DFT results

GdS3TlZn in Cmcm / r2SCAN+rVV10 shifted to the HSE06 gap / photon energy hν at the 1 per micron onset of direct absorption: 3.22 eV / calculated absorption threshold measured from the band-gap energy: 0.06 eV / photon energy hν at the 10 per micron onset of direct absorption: 3.85 eV / α_direct at λ = 589 nm: 0.00 per μm / limiting efficiency of a 0.5-micrometre-thick solar cell based on the direct absorption spectrum: 2.5 %
LiP2S6Sc in P-31c / r2SCAN+rVV10 shifted to the HSE06 gap / photon energy hν at the 1 per micron onset of direct absorption: 3.23 eV / calculated absorption threshold measured from the band-gap energy: 0.18 eV / photon energy hν at the 10 per micron onset of direct absorption: 3.69 eV / α_direct at λ = 589 nm: 0.00 per μm / limiting efficiency of a 0.5-micrometre-thick solar cell based on the direct absorption spectrum: 2.4 %
KO7Rb2U2 in Cmcm / r2SCAN+U shifted to the HSE06 gap / photon energy hν at the 1 per micron onset of direct absorption: 4.32 eV / calculated absorption threshold measured from the band-gap energy: 1.51 eV / photon energy hν at the 10 per micron onset of direct absorption: 4.67 eV / α_direct at λ = 589 nm: 0.00 per μm / limiting efficiency of a 0.5-micrometre-thick solar cell based on the direct absorption spectrum: 0.3 %
CaMgMo2O8 in I-4m2 / r2SCAN shifted to the HSE06 gap / photon energy hν at the 1 per micron onset of direct absorption: 5.40 eV / calculated absorption threshold measured from the band-gap energy: 0.18 eV / photon energy hν at the 10 per micron onset of direct absorption: 5.64 eV / α_direct at λ = 589 nm: 0.00 per μm / limiting efficiency of a 0.5-micrometre-thick solar cell based on the direct absorption spectrum: 0.0 %
K3S3SbSe in R3c / r2SCAN+rVV10 shifted to the HSE06 gap / photon energy hν at the 1 per micron onset of direct absorption: 3.37 eV / calculated absorption threshold measured from the band-gap energy: 0.24 eV / photon energy hν at the 10 per micron onset of direct absorption: 3.62 eV / α_direct at λ = 589 nm: 0.00 per μm / limiting efficiency of a 0.5-micrometre-thick solar cell based on the direct absorption spectrum: 1.8 %
BaMo4O16Yb2 in C2/c / r2SCAN shifted to the HSE06 gap / photon energy hν at the 1 per micron onset of direct absorption: 4.19 eV / calculated absorption threshold measured from the band-gap energy: 0.02 eV / photon energy hν at the 10 per micron onset of direct absorption: 7.31 eV / α_direct at λ = 589 nm: 0.00 per μm / limiting efficiency of a 0.5-micrometre-thick solar cell based on the direct absorption spectrum: 0.0 %
Cs2ScBr5 in I4mm / r2SCAN+rVV10 shifted to the HSE06 gap / photon energy hν at the 1 per micron onset of direct absorption: 4.96 eV / calculated absorption threshold measured from the band-gap energy: 0.13 eV / photon energy hν at the 10 per micron onset of direct absorption: 5.12 eV / α_direct at λ = 589 nm: 0.00 per μm / limiting efficiency of a 0.5-micrometre-thick solar cell based on the direct absorption spectrum: 0.0 %
Br6CsDyGe in P312 / r2SCAN+rVV10 shifted to the HSE06 gap (remark: 4f levels left out) / photon energy hν at the 1 per micron onset of direct absorption: 4.47 eV / calculated absorption threshold measured from the band-gap energy: 0.02 eV / photon energy hν at the 10 per micron onset of direct absorption: 4.51 eV / α_direct at λ = 589 nm: 0.00 per μm / limiting efficiency of a 0.5-micrometre-thick solar cell based on the direct absorption spectrum: 0.0 %
CH10BN3 in I41/amd / r2SCAN+rVV10 shifted to the HSE06 gap / photon energy hν at the 1 per micron onset of direct absorption: 7.10 eV / calculated absorption threshold measured from the band-gap energy: 0.29 eV / photon energy hν at the 10 per micron onset of direct absorption: 7.15 eV / α_direct at λ = 589 nm: 0.00 per μm / limiting efficiency of a 0.5-micrometre-thick solar cell based on the direct absorption spectrum: 0.0 %
FrNdSe3Zn in Cmcm / r2SCAN+rVV10 shifted to the HSE06 gap (remark: 4f levels left out) / photon energy hν at the 1 per micron onset of direct absorption: 3.02 eV / calculated absorption threshold measured from the band-gap energy: 0.16 eV / photon energy hν at the 10 per micron onset of direct absorption: 3.48 eV / α_direct at λ = 589 nm: 0.00 per μm / limiting efficiency of a 0.5-micrometre-thick solar cell based on the direct absorption spectrum: 4.3 %
C3H6O2 in P21/c / r2SCAN+rVV10 shifted to the HSE06 gap / photon energy hν at the 1 per micron onset of direct absorption: 7.00 eV / calculated absorption threshold measured from the band-gap energy: 0.21 eV / photon energy hν at the 10 per micron onset of direct absorption: 8.15 eV / α_direct at λ = 589 nm: 0.00 per μm / limiting efficiency of a 0.5-micrometre-thick solar cell based on the direct absorption spectrum: 0.0 %
Rb2TlCaBr5 in P4/mmm / r2SCAN+rVV10 shifted to the HSE06 gap / photon energy hν at the 1 per micron onset of direct absorption: 4.22 eV / calculated absorption threshold measured from the band-gap energy: 0.02 eV / photon energy hν at the 10 per micron onset of direct absorption: 4.64 eV / α_direct at λ = 589 nm: 0.00 per μm / limiting efficiency of a 0.5-micrometre-thick solar cell based on the direct absorption spectrum: 0.0 %
Cl4LiNa2Tl in Cmcm / r2SCAN shifted to the HSE06 gap + spin-orbit coupling / photon energy hν at the 1 per micron onset of direct absorption: 5.19 eV / calculated absorption threshold measured from the band-gap energy: 0.34 eV / photon energy hν at the 10 per micron onset of direct absorption: 5.22 eV / α_direct at λ = 589 nm: 0.00 per μm / limiting efficiency of a 0.5-micrometre-thick solar cell based on the direct absorption spectrum: 0.0 %
Bi2CuO6Ti in P21/c / r2SCAN shifted to the HSE06 gap / photon energy hν at the 1 per micron onset of direct absorption: 3.05 eV / calculated absorption threshold measured from the band-gap energy: 0.12 eV / photon energy hν at the 10 per micron onset of direct absorption: 3.24 eV / α_direct at λ = 589 nm: 0.00 per μm / limiting efficiency of a 0.5-micrometre-thick solar cell based on the direct absorption spectrum: 3.9 %
Pr2Rb3Se6Y in C2/m / r2SCAN+rVV10 shifted to the HSE06 gap (remark: 4f levels left out) / photon energy hν at the 1 per micron onset of direct absorption: 3.27 eV / calculated absorption threshold measured from the band-gap energy: 0.58 eV / photon energy hν at the 10 per micron onset of direct absorption: 3.39 eV / α_direct at λ = 589 nm: 0.00 per μm / limiting efficiency of a 0.5-micrometre-thick solar cell based on the direct absorption spectrum: 2.1 %
Cr2GaKO8 in C2/m / r2SCAN shifted to the HSE06 gap / photon energy hν at the 1 per micron onset of direct absorption: 3.88 eV / calculated absorption threshold measured from the band-gap energy: 0.14 eV / photon energy hν at the 10 per micron onset of direct absorption: 4.03 eV / α_direct at λ = 589 nm: 0.00 per μm / limiting efficiency of a 0.5-micrometre-thick solar cell based on the direct absorption spectrum: 0.1 %
BaCl4Pb in P4/mmm / r2SCAN shifted to the HSE06 gap + spin-orbit coupling / photon energy hν at the 1 per micron onset of direct absorption: 4.35 eV / calculated absorption threshold measured from the band-gap energy: 0.59 eV / photon energy hν at the 10 per micron onset of direct absorption: 4.71 eV / α_direct at λ = 589 nm: 0.00 per μm / limiting efficiency of a 0.5-micrometre-thick solar cell based on the direct absorption spectrum: 0.0 %
Ge3S12Sm4 in R3c / r2SCAN shifted to the HSE06 gap (remark: 4f levels left out) / photon energy hν at the 1 per micron onset of direct absorption: 3.13 eV / calculated absorption threshold measured from the band-gap energy: 0.18 eV / photon energy hν at the 10 per micron onset of direct absorption: 3.61 eV / α_direct at λ = 589 nm: 0.00 per μm / limiting efficiency of a 0.5-micrometre-thick solar cell based on the direct absorption spectrum: 3.3 %
CaMg2I6 in C2/m / r2SCAN+rVV10 shifted to the HSE06 gap / photon energy hν at the 1 per micron onset of direct absorption: 4.59 eV / calculated absorption threshold measured from the band-gap energy: 0.11 eV / photon energy hν at the 10 per micron onset of direct absorption: 5.13 eV / α_direct at λ = 589 nm: 0.00 per μm / limiting efficiency of a 0.5-micrometre-thick solar cell based on the direct absorption spectrum: 0.0 %
CuNa5O2Se in P4/mmm / r2SCAN shifted to the HSE06 gap / photon energy hν at the 1 per micron onset of direct absorption: 3.41 eV / calculated absorption threshold measured from the band-gap energy: 0.50 eV / photon energy hν at the 10 per micron onset of direct absorption: 4.51 eV / α_direct at λ = 589 nm: 0.00 per μm / limiting efficiency of a 0.5-micrometre-thick solar cell based on the direct absorption spectrum: 1.6 %
C13H15F3N2OS in P21 / r2SCAN+rVV10 shifted to the HSE06 gap / photon energy hν at the 1 per micron onset of direct absorption: 4.98 eV / calculated absorption threshold measured from the band-gap energy: 0.03 eV / photon energy hν at the 10 per micron onset of direct absorption: 5.43 eV / α_direct at λ = 589 nm: 0.00 per μm / limiting efficiency of a 0.5-micrometre-thick solar cell based on the direct absorption spectrum: 0.0 %
Mg2N4SrW in Pmn21 / r2SCAN shifted to the HSE06 gap / photon energy hν at the 1 per micron onset of direct absorption: 4.49 eV / calculated absorption threshold measured from the band-gap energy: 0.60 eV / photon energy hν at the 10 per micron onset of direct absorption: 4.62 eV / α_direct at λ = 589 nm: 0.00 per μm / limiting efficiency of a 0.5-micrometre-thick solar cell based on the direct absorption spectrum: 0.0 %
C35H33NO4S in P1 / r2SCAN+rVV10 shifted to the HSE06 gap / photon energy hν at the 1 per micron onset of direct absorption: 3.94 eV / calculated absorption threshold measured from the band-gap energy: 0.05 eV / photon energy hν at the 10 per micron onset of direct absorption: 4.85 eV / α_direct at λ = 589 nm: 0.00 per μm / limiting efficiency of a 0.5-micrometre-thick solar cell based on the direct absorption spectrum: 0.0 %
C15H16ClN3O4 in P-1 / r2SCAN+rVV10 shifted to the HSE06 gap / photon energy hν at the 1 per micron onset of direct absorption: 3.59 eV / calculated absorption threshold measured from the band-gap energy: 0.02 eV / photon energy hν at the 10 per micron onset of direct absorption: 3.74 eV / α_direct at λ = 589 nm: 0.00 per μm / limiting efficiency of a 0.5-micrometre-thick solar cell based on the direct absorption spectrum: 0.9 %